{"formula": "Ti at the coincidence interface of Ir(111) with N-terminated wurtzite AlN(000-1)", "case": "most stable site, one solute atom per 0.77 nm², matched at 4:3 surface cells, rotated by 30°, AlN strained by 1% and 1%", "xc": "r²SCAN", "remark": "an idealized interface, with no sites tried inside the AlN", "shortest Ti-Ir distance from the solute [Å]": 2.58, "shortest Ti-Al distance from the solute [Å]": 2.67, "shortest Ti-N distance from the solute [Å]": 2.70, "Bader charge of the Ti solute [e]": 1.63, "Voronoi volume of the Ti solute [Å³]": 13.9}